Simulation summary

Calculations on niobium substituting for titanium (Nb_{Ti}) in PTO (PbTiO₃) in C2/c (atomic position 4e: 0, 0.7, 0.25) with DD-RSH-CAM yield an ε(0/+1) − Ev of 3.63 eV, an Ec − ε(0/+1) of 1.11 eV, an ε(−1/0) − Ev of 4.65 eV and an Ec − ε(−1/0) of 0.10 eV.